Relaxed structures from a DFT study of these cases:
- an N vacancy with added F near the interface of SiO2 on the polar faces of Al0.25Ga0.75N
- an N vacancy near the interface of SiO2 on the polar faces of Al0.25Ga0.75N

They can include metastable forms and reference structures, such as a clean host or a free molecule. Learned potentials proposed many of the starting structures, and made any amorphous part.

A periodic cell (Al20FGa59H6N74O73Si33, charge +2), relaxed in r2SCAN:
266
Lattice="11.4786 0 0 -0.4415 11.4701 0 0.8757 -0.6175 24.9292" pbc="T T T"
N 8.509 7.179 0.494
N 2.314 8.842 0.46
N 4.642 11.071 0.597
N 9.42 4.163 0.694
N 3.309 5.724 0.731
N 0.175 6.452 0.716
N 5.435 7.942 0.696
N 6.255 4.903 0.754
N 1.899 0.424 0.881
N 10.393 1.139 0.935
N 7.242 1.91 0.879
N 1.051 3.404 0.854
N 10.771 9.57 0.852
N 7.803 10.333 0.855
N 4.15 2.705 0.966
Ga 8.047 5.413 1.248
Ga 10.308 7.719 1.226
Ga 4.11 9.309 1.21
Ga 6.811 0.09 1.346
Ga 3.764 0.856 1.303
Ga 11.171 4.707 1.338
Ga 1.936 7.038 1.264
Ga 7.238 8.521 1.296
Al 1.068 10.074 1.275
Ga 9.035 2.399 1.4
Ga 2.801 3.985 1.425
Al 5.035 6.183 1.375
Al 9.506 10.864 1.434
Al 0.611 1.667 1.453
Ga 5.929 3.181 1.497
N 8.058 5.466 3.249
N 10.298 7.739 3.219
N 4.13 9.245 3.242
N 1.123 10 3.204
N 6.798 0.103 3.321
N 3.751 0.871 3.305
N 0.649 1.663 3.326
N 11.194 4.706 3.294
N 5.028 6.235 3.285
N 1.995 7.03 3.264
N 7.184 8.499 3.259
N 9.473 10.812 3.317
N 9.001 2.422 3.356
N 5.933 3.224 3.419
N 2.829 4.016 3.369
Ga 1.965 0.343 3.858
Ga 10.35 1.142 3.922
Ga 4.145 2.681 3.928
Ga 1.054 3.453 3.942
Ga 9.416 4.23 3.914
Al 6.344 4.997 3.912
Al 3.284 5.769 3.902
Ga 0.187 6.499 3.864
Ga 8.54 7.239 3.883
Al 5.452 8.002 3.852
Al 2.4 8.776 3.871
Ga 10.808 9.516 3.855
Ga 7.693 10.283 3.897
Ga 4.598 11.037 3.907
Ga 7.237 1.897 3.951
N 1.955 0.362 5.823
N 6.353 4.999 5.822
N 3.259 5.784 5.82
N 5.449 8.044 5.778
N 2.424 8.761 5.815
N 10.812 9.536 5.819
N 10.35 1.136 5.874
N 7.225 1.873 5.905
N 4.143 2.688 5.887
N 1.023 3.465 5.887
N 9.471 4.241 5.875
N 0.213 6.475 5.856
N 8.552 7.273 5.851
N 7.665 10.326 5.874
N 4.63 11.034 5.948
Al 6.838 0.121 6.432
Ga 3.696 0.898 6.417
Ga 9.018 2.43 6.439
Ga 2.803 3.991 6.449
Al 11.212 4.724 6.441
Al 1.948 7.005 6.416
Ga 10.334 7.767 6.447
Al 4.159 9.244 6.406
Ga 9.472 10.802 6.436
Ga 0.643 1.649 6.469
Ga 5.928 3.217 6.47
Ga 8.111 5.491 6.501
Ga 5.038 6.268 6.491
Ga 7.208 8.527 6.486
Ga 1.086 10.057 6.453
N 11.219 4.697 8.335
N 1.96 6.993 8.334
N 6.828 0.142 8.379
N 3.702 0.923 8.435
N 0.696 1.599 8.434
N 9.012 2.414 8.374
N 5.899 3.257 8.448
N 2.843 3.944 8.401
N 10.311 7.805 8.408
N 4.202 9.242 8.365
N 1.113 10.133 8.447
N 9.481 10.794 8.39
N 8.067 5.478 8.466
N 5.087 6.284 8.508
N 7.16 8.514 8.475
Ga 4.598 11.075 8.599
Al 4.154 2.712 8.938
Ga 0.144 6.492 8.932
Ga 2.4 8.783 8.929
Ga 10.347 1.132 8.956
Ga 7.246 1.959 8.99
Ga 1.059 3.422 9.029
Ga 9.452 4.204 8.995
Ga 3.302 5.715 9.022
Ga 7.715 10.295 8.992
Al 2.001 0.401 9.07
Al 6.354 4.992 9.114
Ga 8.553 7.27 9.094
Ga 10.82 9.562 9.069
Al 5.458 8.035 9.159
N 4.129 2.767 10.781
N 10.324 1.155 10.866
N 9.467 4.151 10.91
N 0.171 6.521 10.863
N 2.389 8.708 10.875
N 7.762 10.311 10.928
N 7.287 1.981 10.976
N 1.014 3.337 10.988
N 3.227 5.756 11.027
N 8.566 7.283 11.041
N 2.059 0.431 11.076
N 6.347 4.971 11.085
N 10.888 9.605 11.085
Al 1.885 6.973 11.19
N 5.362 8.125 11.175
F 4.417 10.906 11.221
Al 9.09 2.444 11.547
Ga 11.222 4.716 11.517
Ga 9.529 10.856 11.549
Ga 7.158 0.248 11.622
Al 0.55 1.58 11.582
Ga 5.847 3.145 11.554
Ga 2.746 3.965 11.65
Ga 8.194 5.45 11.649
Ga 1.217 10.071 11.624
Ga 7.252 8.55 11.707
Ga 3.669 1.246 11.767
Ga 5.002 6.226 11.814
Ga 10.361 7.761 11.757
Al 3.92 9.226 11.787
O 4.998 1.857 13.032
O 2.695 9.776 13.136
O 11.66 0.921 13.167
O 9.249 2.085 13.23
H 2.84 3.686 13.15
O 6.833 -0.213 13.28
O 11.404 5.161 13.257
H 10.555 7.887 13.271
O 8.706 5.239 13.353
O 7.537 8.858 13.484
O 4.997 5.989 13.622
O 9.026 11.027 13.747
Si 10.251 1.063 13.976
Si 7.475 10.341 14.082
Si 10.089 5.233 14.183
O 3.251 7.655 14.504
Si 5.154 2.215 14.67
O 6.345 3.344 14.714
Si 2.997 9.233 14.715
Si 4.117 6.326 14.939
O 4.408 9.956 14.937
O 3.68 2.676 15.123
O 10.139 3.963 15.169
O 2.977 5.193 15.201
O 10.085 6.537 15.167
O 10.593 1.44 15.497
O 5.566 0.957 15.565
O 6.896 10.457 15.586
O 1.124 3.213 15.663
Si 2.653 3.728 15.822
O 7.727 5.571 15.831
O 1.886 9.489 15.838
Si 5.341 10.863 15.903
Si 11.038 2.942 16.009
Si 7.088 4.06 16.012
O 4.991 6.601 16.307
Si 8.918 6.649 16.269
O 8.62 8.251 16.497
O 10.917 9.622 16.639
O 8.094 2.999 16.699
O 5.861 4.274 17.051
Si 0.953 9.359 17.191
Si 9.465 9.366 17.345
O 2.947 3.766 17.38
O 4.83 10.525 17.375
O 10.577 3.073 17.559
Si 5.547 5.76 17.63
O 8.612 10.725 17.607
O 9.427 6.145 17.719
O 1.064 7.901 17.923
Si 9.017 2.957 18.053
O 1.429 10.512 18.244
O 6.885 6.264 18.441
Si 3.105 4.585 18.749
O 4.357 5.618 18.697
O 8.846 1.571 18.836
O 9.862 8.884 18.842
Si 8.462 0.017 18.939
Si 8.388 5.763 18.907
Si 4.912 10.982 18.934
O 8.512 4.147 19.041
O 1.799 5.508 18.98
O 6.889 -0.106 19.134
O 4.478 0.865 19.136
Si 1.364 7.034 19.293
Si 1.676 -0.396 19.775
O 3.386 3.408 19.801
O 4.445 9.694 19.812
O 2.09 1.153 19.981
O 2.591 7.777 20.035
Si 3.573 1.833 20.095
Si 9.936 9.82 20.181
O 11.178 10.842 20.181
O 8.871 6.477 20.267
O 11.548 6.867 20.268
O 8.646 10.772 20.251
Si 3.257 9.076 20.731
O 2.133 10.237 20.822
Si 10.154 7.105 21.044
O 10.007 8.697 21.319
O 4.331 1.892 21.517
O 5.808 -0.245 22.073
O 3.649 8.65 22.254
Si 5.263 1.166 22.596
O 10.087 6.441 22.552
O 5.361 4.183 23.241
O 6.159 8.645 23.166
O 11.497 4.28 23.291
O 1.552 7.323 23.263
O 6.462 1.938 23.378
O 10.21 1.915 23.397
O 8.796 4.111 23.398
O 2.766 4.705 23.354
O 7.404 6.254 23.407
O 1.573 0.888 23.51
Ga 6.041 10.386 23.511
O 8.226 -0.555 23.579
O 4.691 6.613 23.551
O 8.746 8.328 23.589
Si 2.707 8.381 23.561
O 10.363 10.347 23.626
Ga 7.034 3.721 23.722
Ga 1.203 5.577 23.68
Si 8.963 6.739 23.679
O 2.02 9.867 23.697
O 4.161 0.646 23.752
Si 10.225 3.463 23.8
Si 6.16 7.243 23.841
Ga 11.304 0.594 23.872
Si 4.218 5.078 23.851
Si 2.741 -0.049 24.043
Si 8.887 9.86 24.003
H 8.081 1.265 24.781
H 1.956 2.778 24.757
H 11.591 9.046 24.759
H 5.12 2.13 24.88

A periodic cell (Al20FGa59H6N74O73Si33, charge +1, net moment 1 μB), relaxed in r2SCAN:
266
Lattice="11.4786 0 0 -0.4415 11.4701 0 0.8757 -0.6175 24.9292" pbc="T T T"
N 2.311 8.883 0.432
N 8.507 7.225 0.51
N 4.64 11.107 0.575
N 9.414 4.204 0.679
N 6.253 4.945 0.732
N 3.305 5.767 0.716
N 0.168 6.492 0.7
N 5.439 7.981 0.678
N 1.048 3.446 0.837
N 10.775 9.613 0.835
N 7.807 10.37 0.836
N 1.899 0.463 0.854
N 10.392 1.178 0.918
N 7.238 1.955 0.853
N 4.146 2.749 0.938
Ga 8.041 5.45 1.245
Ga 1.93 7.081 1.25
Ga 10.309 7.763 1.224
Ga 4.107 9.345 1.194
Ga 6.812 0.134 1.323
Ga 3.764 0.9 1.286
Ga 11.166 4.747 1.325
Ga 7.232 8.564 1.3
Al 1.072 10.116 1.267
Al 0.612 1.708 1.438
Ga 9.03 2.439 1.382
Ga 2.799 4.027 1.415
Al 5.032 6.224 1.363
Al 9.507 10.904 1.423
Ga 5.923 3.224 1.48
N 8.048 5.51 3.238
N 1.989 7.08 3.248
N 10.292 7.785 3.209
N 4.122 9.289 3.211
N 1.12 10.048 3.191
N 6.794 0.154 3.285
N 3.743 0.922 3.274
N 0.648 1.712 3.308
N 8.993 2.472 3.332
N 11.188 4.754 3.276
N 5.02 6.283 3.269
N 7.172 8.545 3.251
N 9.467 10.857 3.301
N 5.922 3.274 3.398
N 2.823 4.064 3.353
Ga 10.804 9.563 3.846
Ga 1.966 0.394 3.854
Ga 10.344 1.192 3.899
Ga 7.228 1.946 3.933
Ga 4.136 2.725 3.925
Ga 1.048 3.505 3.934
Ga 9.41 4.278 3.905
Al 6.331 5.045 3.906
Al 3.277 5.816 3.894
Ga 0.183 6.546 3.856
Ga 8.53 7.285 3.874
Al 5.436 8.051 3.851
Al 2.399 8.826 3.866
Ga 7.68 10.334 3.881
Ga 4.591 11.085 3.884
N 1.955 0.416 5.815
N 10.339 1.194 5.841
N 6.333 5.054 5.811
N 3.246 5.835 5.806
N 0.208 6.528 5.837
N 8.537 7.317 5.835
N 5.424 8.1 5.774
N 2.423 8.82 5.808
N 10.798 9.583 5.805
N 7.642 10.375 5.843
N 7.211 1.93 5.876
N 4.128 2.735 5.878
N 1.014 3.527 5.875
N 9.463 4.299 5.861
N 4.621 11.087 5.869
Al 6.8 0.172 6.411
Ga 3.721 0.925 6.43
Ga 0.634 1.706 6.443
Ga 9.004 2.484 6.419
Al 11.203 4.784 6.443
Al 1.943 7.063 6.411
Ga 10.32 7.805 6.43
Al 4.159 9.337 6.43
Ga 1.076 10.109 6.441
Ga 9.448 10.86 6.394
Ga 5.912 3.27 6.465
Ga 2.797 4.047 6.454
Ga 8.091 5.537 6.497
Ga 5.016 6.323 6.501
Ga 7.188 8.574 6.469
N 6.832 0.215 8.309
N 9.007 2.483 8.346
N 11.206 4.772 8.337
N 1.95 7.061 8.318
N 9.449 10.859 8.332
N 3.705 0.979 8.41
N 0.671 1.67 8.398
N 5.878 3.316 8.438
N 2.829 4.017 8.406
N 10.287 7.83 8.383
N 7.138 8.553 8.448
N 4.201 9.342 8.373
N 1.079 10.187 8.44
N 8.037 5.517 8.459
N 5.056 6.334 8.516
Ga 10.325 1.187 8.925
Al 4.134 2.765 8.931
Ga 2.407 8.844 8.919
Ga 7.682 10.351 8.931
Ga 4.641 11.171 8.911
Al 1.991 0.481 8.998
Ga 7.241 2.016 8.966
Ga 1.043 3.487 9.018
Ga 9.438 4.26 8.996
Ga 0.156 6.564 8.962
Ga 10.748 9.604 8.986
Al 6.323 5.043 9.129
Ga 3.263 5.794 9.07
Ga 8.524 7.305 9.077
Al 5.423 8.095 9.155
N 10.296 1.195 10.832
N 4.098 2.8 10.777
N 7.282 2.026 10.938
N 9.448 4.189 10.912
N 0.164 6.59 10.896
N 2.326 8.799 10.858
N 7.698 10.342 10.853
N 2.015 0.499 10.983
N 0.992 3.394 10.971
N 8.527 7.296 11.022
N 10.751 9.637 10.986
N 6.314 5.004 11.122
N 3.178 5.836 11.083
N 5.321 8.136 11.15
Ga 1.059 10.152 11.263
Ga 6.932 0.231 11.441
Al 1.847 7.08 11.394
Al 0.527 1.632 11.532
Al 9.056 2.464 11.537
Ga 5.833 3.156 11.549
Ga 11.203 4.767 11.512
Ga 9.423 10.913 11.505
Ga 7.204 8.585 11.632
Ga 3.715 1.199 11.691
Ga 2.725 3.998 11.658
Ga 8.176 5.473 11.676
Ga 10.299 7.81 11.741
Ga 4.976 6.259 11.866
Al 3.837 9.05 11.945
F 3.97 10.814 12.066
O 5.057 1.958 13.005
O 11.685 0.956 13.112
O 6.887 -0.09 13.19
O 9.292 2.143 13.222
H 2.825 3.731 13.158
O 11.413 5.179 13.262
H 10.484 7.958 13.255
O 2.819 8.603 13.33
O 8.719 5.245 13.38
O 7.525 8.91 13.389
O 4.944 6.264 13.701
O 9.035 11.053 13.664
Si 10.278 1.077 13.92
Si 7.453 10.395 13.976
Si 10.108 5.202 14.205
Si 5.198 2.182 14.655
O 6.356 3.325 14.855
Si 3.047 8.918 14.937
O 4.223 10.039 14.869
O 3.697 2.549 15.103
O 10.218 3.922 15.184
O 3.116 5.077 15.196
Si 4.292 6.21 15.184
O 10.104 6.474 15.229
O 5.621 0.919 15.531
O 10.65 1.386 15.451
O 6.833 10.382 15.473
O 3.54 7.571 15.609
O 1.194 3.162 15.659
Si 2.731 3.634 15.814
O 1.761 9.396 15.795
Si 5.291 10.812 15.823
Si 11.114 2.869 15.988
O 7.857 5.323 15.99
Si 7.202 3.827 16.176
O 5.336 6.093 16.428
Si 8.969 6.484 16.37
O 8.538 8.053 16.581
O 10.809 9.496 16.649
O 8.272 2.738 16.713
Si 0.868 9.289 17.161
O 4.851 10.472 17.327
O 3.08 3.667 17.365
O 6.132 3.901 17.4
Si 9.374 9.209 17.371
O 10.725 2.923 17.563
O 8.48 10.54 17.625
O 9.558 6.031 17.81
Si 5.738 5.409 17.854
O 1.025 7.873 17.969
Si 9.183 2.749 18.08
O 1.328 10.486 18.18
Si 3.124 4.478 18.747
O 7.031 6.015 18.656
O 4.472 5.381 18.842
O 9.018 1.372 18.88
O 1.852 5.465 18.851
O 9.806 8.742 18.865
Si 4.877 10.981 18.872
Si 8.419 -0.117 18.961
O 4.399 0.84 19.043
Si 8.57 5.561 19.01
O 6.836 -0.047 19.129
O 8.718 3.946 19.077
Si 1.435 6.97 19.271
Si 1.143 10.958 19.737
O 3.18 3.298 19.822
O 4.401 9.725 19.791
O 2.733 7.644 19.963
O 2.061 0.997 20.053
Si 3.51 1.744 20.076
O 11.068 10.791 20.12
Si 9.885 9.701 20.18
O 8.533 10.568 20.271
O 9.061 6.262 20.373
O 11.698 6.782 20.352
Si 3.248 9.002 20.677
O 1.984 10.007 20.731
Si 10.293 7.013 21.11
O 10.085 8.605 21.325
O 4.363 1.859 21.441
O 5.806 -0.247 22.072
O 3.643 8.638 22.216
Si 5.278 1.179 22.563
O 10.193 6.451 22.661
O 6.179 8.668 23.14
O 5.348 4.188 23.242
O 6.481 1.965 23.324
O 11.53 4.262 23.285
O 2.765 4.767 23.335
O 1.536 7.367 23.256
O 10.197 1.936 23.392
O 8.801 4.13 23.37
O 7.439 6.288 23.399
O 1.573 0.929 23.488
O 4.724 6.632 23.528
Si 2.701 8.42 23.534
Ga 6.048 10.403 23.51
O 8.23 -0.526 23.565
O 8.768 8.363 23.566
O 2.047 9.92 23.642
O 10.367 10.381 23.596
O 4.16 0.709 23.723
Ga 7.037 3.747 23.702
Ga 1.187 5.615 23.666
Si 8.992 6.779 23.701
Si 10.227 3.486 23.787
Si 4.22 5.113 23.84
Si 6.185 7.27 23.826
Ga 11.308 0.626 23.858
Si 2.747 -0.002 24.02
Si 8.895 9.893 23.988
H 1.951 2.825 24.74
H 11.594 9.083 24.742
H 8.079 1.312 24.755
H 5.102 2.179 24.852

A periodic cell (Al20FGa59H6N74O73Si33), relaxed in r2SCAN:
266
Lattice="11.4786 0 0 -0.4415 11.4701 0 0.8757 -0.6175 24.9292" pbc="T T T"
N 2.268 8.839 0.418
N 8.46 7.183 0.484
N 4.588 11.056 0.558
N 9.365 4.158 0.651
N 6.21 4.894 0.715
N 3.265 5.717 0.68
N 0.124 6.446 0.661
N 5.394 7.927 0.655
N 1.836 0.41 0.841
N 7.186 1.901 0.839
N 0.998 3.394 0.81
N 10.718 9.559 0.809
N 7.743 10.319 0.809
N 10.337 1.138 0.901
N 4.095 2.698 0.93
Ga 7.995 5.406 1.229
Ga 1.886 7.026 1.225
Ga 10.259 7.709 1.203
Ga 4.061 9.293 1.183
Al 1.013 10.062 1.247
Ga 6.754 0.082 1.319
Ga 3.705 0.846 1.27
Ga 11.118 4.699 1.297
Al 4.985 6.17 1.345
Ga 7.182 8.514 1.284
Al 0.556 1.659 1.426
Ga 8.972 2.394 1.37
Ga 2.748 3.978 1.389
Al 9.448 10.854 1.391
Ga 5.874 3.17 1.468
N 11.128 4.689 3.244
N 7.989 5.445 3.214
N 4.965 6.213 3.247
N 1.933 7.005 3.215
N 10.233 7.715 3.179
N 7.115 8.482 3.228
N 4.066 9.221 3.191
N 1.059 9.978 3.164
N 6.729 0.088 3.274
N 3.685 0.852 3.252
N 0.585 1.649 3.288
N 8.925 2.407 3.314
N 2.766 3.998 3.321
N 9.4 10.793 3.266
N 5.865 3.206 3.38
Ga 1.904 0.326 3.833
Ga 0.124 6.477 3.835
Al 5.382 7.979 3.832
Al 2.337 8.75 3.837
Ga 10.735 9.498 3.817
Ga 10.277 1.126 3.879
Ga 7.162 1.878 3.937
Ga 4.077 2.657 3.908
Ga 0.993 3.442 3.912
Ga 9.351 4.21 3.888
Al 6.274 4.97 3.897
Al 3.22 5.742 3.88
Ga 8.471 7.217 3.855
Ga 7.618 10.271 3.873
Ga 4.527 11.017 3.882
N 5.367 8.011 5.746
N 1.882 0.335 5.779
N 10.258 1.115 5.81
N 4.062 2.651 5.847
N 0.955 3.453 5.84
N 9.396 4.216 5.833
N 6.272 4.96 5.795
N 3.186 5.742 5.786
N 0.141 6.445 5.809
N 8.468 7.235 5.806
N 2.355 8.721 5.761
N 10.716 9.505 5.762
N 7.568 10.302 5.831
N 7.134 1.841 5.877
N 4.544 11 5.868
Al 6.724 0.087 6.426
Ga 3.633 0.859 6.426
Ga 0.555 1.632 6.408
Ga 8.93 2.405 6.414
Al 11.136 4.694 6.421
Al 1.88 6.968 6.389
Ga 10.25 7.728 6.403
Al 4.083 9.227 6.39
Ga 1.003 10.015 6.392
Ga 9.378 10.784 6.386
Ga 5.83 3.181 6.488
Ga 2.738 3.948 6.459
Ga 8.028 5.454 6.486
Ga 4.958 6.23 6.483
Ga 7.128 8.497 6.455
N 6.703 0.1 8.348
N 0.576 1.595 8.33
N 8.918 2.396 8.332
N 11.131 4.667 8.305
N 1.887 6.944 8.292
N 10.211 7.742 8.342
N 4.118 9.205 8.325
N 0.999 10.059 8.344
N 9.365 10.776 8.319
N 3.61 0.878 8.398
N 5.792 3.212 8.45
N 2.773 3.892 8.402
N 7.976 5.431 8.437
N 7.082 8.473 8.424
N 5.005 6.23 8.478
Ga 4.482 11.031 8.759
Ga 10.253 1.11 8.915
Ga 0.07 6.46 8.907
Ga 2.313 8.739 8.881
Al 1.862 0.365 8.971
Ga 7.156 1.918 8.974
Ga 0.978 3.384 9.009
Ga 9.368 4.172 8.996
Ga 3.222 5.667 9.044
Ga 10.682 9.515 8.964
Ga 7.605 10.268 8.954
Al 4.054 2.638 9.062
Al 6.269 4.944 9.132
Ga 8.461 7.219 9.07
Al 5.38 7.983 9.12
N 1.731 0.345 10.787
N 10.19 1.137 10.816
N 11.575 6.497 10.823
N 2.281 8.707 10.841
N 7.218 1.94 10.918
N 4.049 2.694 10.89
N 9.392 4.13 10.917
N 7.637 10.285 10.876
F 4.515 10.7 10.914
N 0.934 3.306 10.952
N 3.15 5.742 11.039
N 8.479 7.233 11.008
N 10.672 9.514 10.95
N 6.302 4.955 11.095
N 5.316 8.038 11.087
Al 1.801 6.959 11.221
Ga 0.99 10.079 11.237
Al 0.476 1.509 11.464
Al 8.989 2.409 11.526
Ga 11.172 4.681 11.5
Ga 9.403 10.84 11.468
Ga 6.987 0.214 11.56
Ga 5.775 3.121 11.575
Ga 2.702 3.869 11.653
Ga 8.138 5.423 11.697
Ga 10.257 7.725 11.703
Ga 7.17 8.517 11.652
Al 3.897 9.133 11.724
Ga 4.943 6.198 11.813
Ga 3.548 1.183 12.445
O 11.601 0.92 13.077
O 6.725 -0.293 13.223
O 9.214 2.142 13.229
O 5.49 2.244 13.178
H 2.681 3.807 13.189
O 11.45 5.207 13.217
H 10.489 7.881 13.209
O 3.091 9.196 13.265
O 8.777 5.344 13.397
O 7.535 8.846 13.419
O 4.99 6.229 13.647
O 8.964 11.066 13.67
Si 10.232 1.095 13.914
Si 7.437 10.335 14.002
Si 10.177 5.289 14.198
Si 5.471 2.452 14.773
Si 3.213 9.241 14.895
O 6.558 3.636 14.997
Si 4.364 6.354 15.134
O 4.269 10.422 15.126
O 3.939 2.785 15.193
O 10.312 4.016 15.19
O 10.245 6.575 15.222
O 3.133 5.279 15.271
O 10.685 1.477 15.42
O 3.727 7.811 15.375
O 6.936 10.453 15.531
O 1.322 3.215 15.633
O 5.937 1.191 15.669
Si 2.837 3.783 15.829
O 1.864 9.504 15.778
Si 5.918 -0.394 15.955
Si 11.224 2.941 15.952
O 8.02 5.543 16.103
Si 7.379 4.052 16.309
O 5.402 6.26 16.403
Si 9.158 6.689 16.4
O 8.737 8.265 16.582
O 10.948 9.737 16.729
O 8.41 2.917 16.814
Si 1.015 9.429 17.164
O 3.114 3.83 17.405
Si 9.513 9.419 17.433
O 10.884 3.021 17.549
O 6.289 4.125 17.518
O 5.16 10.703 17.48
O 8.595 10.731 17.736
Si 5.843 5.644 17.852
O 9.723 6.272 17.863
O 1.101 7.991 17.958
Si 9.361 2.926 18.138
O 1.545 10.58 18.207
O 7.146 6.256 18.654
Si 3.252 4.658 18.765
O 4.559 5.624 18.822
O 1.968 5.621 18.937
O 9.924 8.908 18.92
Si 5.533 -0.338 19.029
O 9.188 1.573 18.988
Si 8.683 5.779 19.012
Si 8.596 0.079 19.096
O 8.905 4.168 19.093
O 4.571 0.964 19.179
Si 1.501 7.125 19.29
O 7.026 0.141 19.378
Si 1.774 -0.329 19.726
O 3.429 3.488 19.849
O 4.598 9.806 19.849
O 2.141 1.232 19.924
O 2.742 7.894 19.985
Si 3.614 1.911 20.101
Si 10.068 9.838 20.245
O 11.285 10.884 20.155
O 9.106 6.471 20.402
O 11.758 6.889 20.358
O 8.761 10.763 20.384
Si 3.378 9.183 20.722
O 2.253 10.344 20.79
Si 10.375 7.136 21.148
O 10.247 8.731 21.389
O 4.304 1.934 21.557
O 5.771 -0.233 22.075
O 3.676 8.719 22.262
Si 5.229 1.171 22.61
O 10.23 6.489 22.67
O 6.17 8.635 23.125
O 5.342 4.192 23.195
O 1.573 7.306 23.189
O 8.771 4.115 23.336
O 11.493 4.226 23.259
O 2.739 4.71 23.301
O 6.429 1.941 23.388
O 10.153 1.907 23.354
O 7.416 6.26 23.37
O 8.176 -0.556 23.541
O 1.526 0.885 23.464
O 4.681 6.61 23.498
O 8.74 8.336 23.519
Si 2.688 8.393 23.524
Ga 5.993 10.367 23.5
Ga 1.164 5.571 23.633
O 1.955 9.86 23.646
O 10.313 10.361 23.609
O 4.112 0.631 23.74
Ga 7.009 3.73 23.699
Si 8.972 6.755 23.672
Ga 11.258 0.604 23.849
Si 10.188 3.454 23.761
Si 4.19 5.08 23.804
Si 6.152 7.232 23.802
Si 2.683 -0.06 24.009
Si 8.837 9.862 23.967
H 8.018 1.255 24.742
H 1.901 2.765 24.714
H 11.541 9.032 24.717
H 5.074 2.131 24.847
